Simulation summary

## NaYF4 (I41/amd)
PBE results
mean atomic volume: 13.6 A^3/atom